First-principles data

We ran DFT-PBEsol on (0001) cleavage through a layer of substitutional V on Co sites in Co (P6$_{3}$/mmc) (4.78 V atoms/nm² (1 per 4 primitive surface cells), charge-neutral supercell, cleaved between atomic layers 1.98 Å apart) (remark: not checked against measurements) and found that its change in the rigid work of separation per V atom (from the pure crystal's) is 0.23 eV, its peak traction (in rigid separation) is 36.5 GPa and its relative change in the peak traction (from the pure crystal's) is 0.4 %.